DFT results

MoP (molybdenum phosphide) (P-6m2, No. 187), Mn diffusing interstitially by PBEsol on r2SCAN geometries -> local magnetic moment on Mn in the transition state 1.29 μB
HfC (Fm-3m), Mn migration by the interstitial mechanism by optB86b-vdW on r2SCAN geometries -> local magnetic moment on Mn in the transition state 0 μB
Cu (Fm-3m), Mn-Cl pair (Mn on Cu's site and Cl on Cu's site), 108-site supercell, 3.74 Å apart, on lattice sites 3.57 Å apart, sharing 4 host neighbours by r2SCAN meta-GGA -> Mn magnetic moment 3.93 μB, Cl magnetic moment 0.00 μB
Al (aluminum) (Fm-3m, No. 225), Mn-Ti complex formed by replacing two Al atoms with one Mn and one Ti, separated by 3.92 Å, their lattice sites by 3.99 Å, 4 host atoms adjacent to both, 108-site supercell by r2SCAN meta-GGA -> Mn magnetic moment 3.31 μB, Ti magnetic moment 0.06 μB
TiSi2 (titanium disilicide) (Cmcm, No. 63), Mn diffusing interstitially, a < c < b by r2SCAN meta-GGA -> local magnetic moment on Mn in the transition state 2.59 μB, saddle-point relaxation volume 21.6 Å³, closest Mn-Si contact in the saddle-point configuration 2.24 Å, closest Mn-Ti contact in the saddle-point configuration 2.53 Å
AlNTi2 (P63/mmc, No. 194), Mn interstitial (Mn(i)) by optB86b-vdW on r2SCAN geometries -> Mn magnetic moment 1.44 μB